Computed values

* ordered Cd0.2Hg0.4Zn0.4Se [R3m], +1.2% (0001) biaxial strain: MS-PBEl volume 27.4 Å³/atom
* VPdSb [F-43m], at a pressure of 2.5 GPa: PBEsol+SOC density of states within about 0.2 eV of the Fermi level 1.207 states/eV per atom, largest spin moment on one atom 1.910 μB, largest orbital moment on one atom, in size 0.022 μB